DFT results

Crystal & System & Functional & Remark & Relative energy vs. the polar state [meV per 8-atom cell] \\
\hline
an NbOI2-type monolayer of ZrOF2 & in a form with no polar shift, on the polar form's lattice & DFT (r2SCAN) & not checked against measurements; it has no polar well & 0.0 \\
2D TaOClI of NbOI$_2$ type with alternating Cl–I bridge order and metal pairing across Cl & undistorted form, cell fixed to the polar phase & DFT-PBEsol & not checked against measurements; it has no polar well & 0.0 \\
NbOI$_2$-type monolayer NbOFCl oriented with F above and Cl below & in a form with the cell's two metals shifted opposite ways, on the polar form's lattice & r²SCAN+rVV10 & not checked against measurements & 0.93 \\